Calculated properties

Calculations on a (10-16)-oriented surface of hexagonal TaNi₂Be [P6₃/mmc] (spin-paired calculation) with DFT-PBEsol yield an E_vac − E_F of 4.29 eV.
Calculations on a (100)-oriented surface of tetragonal Co₅Pt₄Ge [P4/m] with DFT-r2SCAN yield an E_vac − E_F of 4.78 eV.
With DFT-r2SCAN, we obtain for a (10-11)-oriented surface of rhombohedral Ni₃Ga₃Ge₂ [R-3m] (spin-paired calculation) an E_vac − E_F of 4.66 eV.
With DFT-PBEsol, we obtain for a (100)-oriented surface of A15 V₃Sb an E_vac − E_F of 4.02 eV.
Calculations on the (0001) surface of BeZrTe [P-3m1] with r2SCAN+rVV10 yield an E_vac − E_F of 5.20 eV.
Calculations on a (111)-oriented surface of cubic Bi₃Ti₃O₁₁ [Pn-3] with DFT-r2SCAN yield an E_vac − E_F of 5.88 eV.
Calculations on a (201)-oriented surface of orthorhombic HfMnSi [Pnma] with DFT-r2SCAN yield an E_vac − E_F of 3.94 eV.
With r2SCAN+rVV10, we obtain for a (021)-oriented surface of gamma′-Cu₃Al an E_vac − E_F of 4.77 eV.
Calculations on the (110) surface of Nb5Se2S2 [P42/n] with DFT-r2SCAN yield an E_vac − E_F of 3.76 eV.
Calculations on a (401)-oriented surface of orthorhombic Cs₂AuH₂ [Cmce] with r2SCAN+rVV10 yield an E_vac − E_F of 1.91 eV.
Calculations on a (131)-oriented surface of orthorhombic KMoO₃ [Cmmm] with DFT-r2SCAN yield an E_vac − E_F of 3.50 eV.
With r2SCAN+rVV10, we obtain for a (210)-oriented surface of cubic HfTa₃ [Fm-3m] an E_vac − E_F of 4.06 eV.
Calculations on the (21-30) surface of Zr3Ta2BeGa3 [P63/mcm] with DFT-PBEsol yield an E_vac − E_F of 4.43 eV.
Calculations on a (101)-oriented surface of monoclinic YbTi₈O₆ [C2/m] with DFT-r2SCAN yield an E_vac − E_F of 3.89 eV.
Calculations on a (130)-oriented surface of orthorhombic PaNi [Cmcm] (spin-paired calculation) with DFT-r2SCAN yield an E_vac − E_F of 3.34 eV.
With DFT-r2SCAN, we obtain for a (210)-oriented surface of orthorhombic hafnium diarsenide [Pnma] an E_vac − E_F of 4.60 eV.
Calculations on a (71-1)-oriented surface of monoclinic Sc₂Hf₅Nb₃C₁₀ [C2/m] with DFT-r2SCAN yield an E_vac − E_F of 3.96 eV.
Calculations on a (20-21)-oriented surface of hexagonal LaPd₅ [P6/mmm] with DFT-r2SCAN yield an E_vac − E_F of 4.07 eV.
Calculations on a (20-21)-oriented surface of trigonal Cu₁₁As [P-3m1] with DFT-r2SCAN yield an E_vac − E_F of 4.83 eV.
Calculations on a (010)-oriented surface of orthorhombic La₂SiSb [Cmcm] with DFT-r2SCAN yield an E_vac − E_F of 3.96 eV.
With DFT-r2SCAN, we obtain for a (10-10)-oriented surface of hexagonal Ca₂ZrO₃ [P6₃/mmc] an E_vac − E_F of 2.88 eV.
Calculations on a (10-11)-oriented surface of kagome Fe₃Sn₂ [R-3m] with DFT-r2SCAN yield an E_vac − E_F of 4.58 eV.
Calculations on a (210)-oriented surface of cubic KWO₃ [Pm-3m] with DFT-r2SCAN yield an E_vac − E_F of 2.78 eV.
With DFT-r2SCAN, we obtain for a (013)-oriented surface of orthorhombic Zr₂Sn [Pnma] an E_vac − E_F of 3.96 eV.